First-principles data

- HgAu$_{2}$SiSeTe$_{3}$ (P1, #1): HSE06 calculated band gap 0.68 eV
- GdPdSn (P-62m): MVS calculated band gap 0.00 eV
- Sr$_{3}$Sb$_{2}$O$_{4}$Te$_{2}$ (R$\bar{3}$m, #166): HISS+SOC calculated band gap 1.45 eV
- ZnPb$_{3}$Te$_{4}$ (P$\bar{4}$3m, #215): HSEsol calculated band gap 0.25 eV
- Rb2SnBr2I2 (I4/mmm): PBEsol calculated band gap 0.91 eV
- Sr2CaBr6 (C2/m), +1.5% uniaxial strain along [001]: r²SCAN0 calculated band gap 6.50 eV
- Sr3CaO4 (Pm-3m): HSE06 calculated band gap 4.86 eV
- PtTiZrHfS$_{8}$ (P2/m, #10): SOGGA11 calculated band gap 0.38 eV
- PbMg$_{3}$SrN$_{4}$ (Cm, #8): MS-PBEl calculated band gap 0.57 eV
- CH$_{7}$N$_{7}$O$_{4}$ (Pc, #7), at 2 GPa: HSE06+D3(BJ) calculated band gap 3.62 eV
- HfTi2Te6 (P-31m), +2.4% biaxial strain in the (0001) plane: rev-vdW-DF2 calculated band gap 0.00 eV
- In$_{6}$N$_{4}$PAs (P3m1, #156): HSE06 calculated band gap 0.00 eV
- Fe$_{4}$ReV (F$\bar{4}$3m, #216): WC calculated band gap 0.00 eV
- RhHf (Pmma, #51), on the lattice of NbRh: HSE06 calculated band gap 0.00 eV [expt.: unstrained RhHf (phase not stated): band gap 0 eV (a metal, no gap)]
- ZrSi$_{2}$GeO$_{8}$ (Cm, #8): HSE06 calculated band gap 5.59 eV
- YInOS2 (P4/nmm): r2SCAN calculated band gap 1.59 eV